Cu8Sn3GeS12 [P1] by B3LYP -> calculated band gap 1.0 eV
Ni₅Zn₂Si [I4/mmm] by r2SCAN -> density 8.52 g/cm³, energy above competing phases 39 meV/atom, cohesive energy 4.17 eV/atom, states at Fermi level 0.51 per eV per atom
CaPdSn₂ [Cmcm] by r2SCAN -> net magnetic moment 0.0 μB per atom
Sc₈Sb₄S₃ [C2/m] by r2SCAN -> formation energy -1.3 eV per atom